compound	space group	system	method	remark	result
a free-standing (011) film of 4 cation layers cut from polar orthorhombic (Pca21) ZrO2	-	polar axis c, bare, faces named by its polarization as cut	r2SCAN on r2SCAN+rVV10 geometries	not checked against measurements; the film left that phase as it relaxed, and what it became depends on the search	slab energy in excess of the bulk crystal divided by the total area of both surfaces 1.184 J/m²; energy with respect to the bulk monoclinic (P21/c) phase 749.1 meV per cation; ΔE_vac (P+ surface minus P− surface) 0.00 eV
TiSi₂ (titanium disilicide)	Fddd	unsupported nanowire of diameter 1.21 nm with its axis along [100], made, crystal axes a, b, c in increasing length, each repeating unit containing 39 atoms as Ti₁₃Si₂₆, conduction along the wire length at 300 K	PBEsol on rescaled r2SCAN geometries	not checked against measurements; partly reconstructed from the ideal cut	conductance in the ballistic limit (Fermi energy shifted by -0.2 eV) 5.87 G₀; conductance in the ballistic limit (Fermi energy shifted by -0.1 eV) 6.02 G₀; conductance in the ballistic limit (Fermi energy shifted by +0.1 eV) 4.57 G₀; conductance in the ballistic limit (Fermi energy shifted by +0.2 eV) 5.00 G₀
MoSi2	I4/mmm	free-standing 0.59 nm thick (101) film, 6 atomic layers, both faces Si-terminated and cut 0.99 Å above the next Mo layer	RPBE on rescaled r2SCAN geometries	this method missed its lab check on elements' work functions	workfunction ϕ 4.83 eV
oxygen vacancy in amorphous InGaZnO₄ (cooling rate 270 K/ps)	-	model 4 (168 atoms/cell)	HSE06 (relaxed in HSE06) + transition-state theory with r2SCAN prefactors	a learned potential made the glass; not checked against measurements; corrected for the glass's own relaxation	base-10 logarithm of the defect diffusivity in cm²/s at 100 °C, Fermi energy at the conduction band edge, with trapping at charge 0 -25.7; base-10 logarithm of the defect diffusivity in cm²/s at 200 °C, Fermi energy at the conduction band edge, with trapping at charge 0 -20.6; base-10 logarithm of the defect diffusivity in cm²/s at 300 °C, Fermi energy at the conduction band edge, with trapping at charge 0 -17.3; base-10 logarithm of the defect diffusivity in cm²/s at 400 °C, Fermi energy at the conduction band edge, with trapping at charge 0 -14.9
F⁻ production by DEA to gas-phase SiHF₂ with SiHF as the neutral fragment	-	-	ωB97M-V//ωB97X-D3(BJ)	not checked against measurements	thermochemical threshold at 0 K 1.71 eV
alpha-quartz silica	-	Cu interstitial complexed with a C atom occupying an O lattice site (Cuᵢ–C_{O}), charge 0, spin 1/2, about C1 symmetry, nucleus: Si with 3 O at 1.63 to 1.65 Å and 1 C at 1.76 Å, 1.76 Å from the atom with the most spin, mean of 2 alike	DD-PBE0 on HSE06 geometries	the isotropic part lacks core polarization	isotropic ²⁹Si hyperfine parameter A_iso 42.2 MHz; ²⁹Si anisotropic hyperfine parameter b (with A∥ = a + 2b) -2.94 MHz
bare Mo(110)	-	dicarbonyl(methylcyclopentadienyl)(nitrosyl)molybdenum adsorbed on a full inhibitor layer of acetylacetone (enol) (bound by Hacac → C5H7O2* + ½ H2; 3.3 per nm²), less one molecule per cell,, 1.54 nm² cell	r2SCAN+rVV10	not checked against measurements	adsorption energy of the intact molecule, negative when bound -0.93 eV
(0001)-oriented β-Si₃N₄ with surface concentrations of 6.0 × 10¹⁴ NH₂/cm² and 6.0 × 10¹⁴ NH/cm²	-	Cl atom (bonded to 3 F, and to N of the surface) of intact adsorbed ClF3, coverage 0.67 × 10¹⁴ cm⁻²	PBEsol ΔSCF on r2SCAN+rVV10 geometries	its lab check passed, but had no case like this; at best metastable, as a reacted form is lower; less sure, as electrons probably drifted into a level that the hole pulls down	binding energy Eb of the chlorine 2p3/2 level with respect to the vacuum level of the surface without adsorbates (calibrated to one measured line) 206.90 eV
single strontium adatom on suspended monolayer TiS₂ (1T polytype) without defects	-	-	RPBE on r2SCAN+rVV10 geometries	the same calculation in r2SCAN+rVV10 missed its lab check	binding strength at the deepest site, measured from the isolated atom (positive if bound) 4.03 eV; ETS − E_free atom for penetration through the sheet 0.51 eV
surface reaction CH₂C_ads → CH₂_ads + C_ads at the Ni/Si-terminated (111) surface of NiSi	-	-	rev-vdW-DF2	this method missed its lab check; the saddle has no imaginary mode on a rigid slab	activation barrier relative to the adsorbed reactant 2.24 eV
monoclinic HfO₂ (P21/c)	-	lattice-matched to the polar phase's (001) plane under +1% biaxial strain, in its own preferred orientation by energy	HSE06 on r2SCAN+rVV10 geometries	not checked against measurements	E_HOMO − E_HOMO(polar Pca2_1 film), anion-aligned -0.03 eV; ΔEC relative to the polar Pca21 film (aligned at the anions) -0.40 eV
slab model of the orthorhombic Pca21 Hf₀.₅Zr₀.₅O₂ (001) surface (free-standing, 6 cation layers)	-	polar axis along c, alternating Hf/Zr layers, substitution of 2 F for one O, 2 per face per 26 Å² cell, face polarity labels taken from the as-cut slab	one-shot HSE06 on r2SCAN+rVV10 orbitals and geometries	not checked against measurements	bulk energy difference ΔE, parent phase minus monoclinic (P21/c) phase 66.7 meV per cation